AuAl (Pnma)
functional: r²SCAN
formation energy: -0.41 eV per atom
expt.: AuAl (β): formation enthalpy -77.4 kJ/mol

Ca4Bi2O (I-42d)
functional: HSE06
calculated least direct gap: 1.01 eV